MoPt₂Au₂ (space group P3̄m1)
functional: vdW-DF3-opt1
volume: 16.1 Å3/atom

ordered Ga₀.₄Al₀.₆As (space group Cm), under 1 GPa
functional: optB88-vdW
calculated energy gap: 1.38 eV

ordered CaZn₀.₅Cd₁.₅GaAl (space group C2), shear strain of +2.25% between the [001] and [010] directions
functional: r²SCAN
wavenumber of the lowest-lying optical phonon at the Brillouin zone centre (negative if imaginary): 53.48 1/cm

ordered SrScIn₀.₇₅Ga₀.₂₅ (space group I4mm)
functional: GGA-PBEsol
ΔH_f: -0.35 eV atom⁻¹

ordered In₀.₂₅Ga₀.₇₅Te₀.₅S₀.₅ (space group P3m1)
functional: vdW-DF3-opt1
remark: without LO-TO splitting
highest optical phonon frequency at Γ: 292 1/cm

vanadium(II) oxide (space group P4/nmm)
functional: WC
density of states N(E) averaged over approximately E_F ± 0.2 eV: 0.758 states/eV per atom
mean Fermi speed: 3.444 10⁵ m/s

2H-tungsten(IV) sulfide (space group P6₃/mmc), biaxially strained by -0.75% in the (0001) plane
functional: GFN1-xTB (tight binding)
remark: doubtful: it relaxed to a cell whose proportions differ from the given one's by over 8%
energy relative to the unstrained structure: 1.461 meV atom⁻¹
average in-plane stress (tensile positive): -1.844 GPa

In3AlSbPAs2 (space group Cm)
functional: PET-MAD-S 1.6 (machine-learned potential)
G_H: 27.82 GPa
VRH Young's modulus: 71.79 GPa
ν (Hill average): 0.290
Vickers hardness H_V from an empirical formula: 4.200 GPa
polycrystalline longitudinal sound velocity: 4.318 km/s
S-wave velocity of the polycrystalline material: 2.346 km/s